First-principles data

Crystal	Space group	Theory	Bulk modulus B_0 [GPa]
CrTiO3	C2, no. 5	r2SCAN+U	216
Ag2CuTaTe4	P-42m, no. 111	r2SCAN	24